Computed values

According to DFT (PBEsol), HfZrO4 (P-4m2) ([001]–[110] shear strain: +3%) (remark: without LO-TO splitting) has a highest-frequency Γ mode without LO–TO splitting of 657 cm⁻¹.